First-principles data

Formula  Space group  Case  Method  Remark  Result  expt.
Co2NiSi6  Fmmm  -  PBE+D2  -  density of states within about 0.4 eV of the Fermi level 0.278 states/eV per atom  -
monoclinic InGaO3  C2/m  -  LDA  doubtful  hole mass (harmonic mean over directions) 5.069 m_e  -
CoAgZn2  P4/mmm  -0.5% biaxial strain in the (001) plane  PBE  -  mean Fermi velocity 4.618 10⁵ m/s  -
Ni2PdPtSi4  Pm, monoclinic  +2.4% (010) biaxial strain, out-of-plane dimension fixed  PBEsol  doubtful  energy relative to the unstrained cell 17.55 meV/atom  -
TiZr2HfN4  C2/m, monoclinic  -  SCAN  -  density of states within about 0.2 eV of the Fermi level 0.364 states/eV per atom  -
α-lithium nitride  -  -  PBEsol  -  lattice constant a 3.609 Å; lattice constant c 3.849 Å; density 1.332 g/cm³; mean distance to the nearest neighbour 2.004 Å; shortest distance from N to its first shell of neighbours 1.925 Å; longest distance from N to its first shell of neighbours 2.084 Å  a = 3.658, c = 3.882 Å (hexagonal), density = 1.27 g/cm³ (hexagonal, 298 K)
cadmium germanium phosphide chalcopyrite  -  -  PBE  -  calculated smallest direct gap 0.566 eV  band gap = 1.8 eV (chalcopyrite, 298 K)
L10 FeNi  -  -  SevenNet-0 (machine-learned potential)  -  lowest optical phonon at the zone centre (negative if imaginary) 172.8 cm⁻¹  -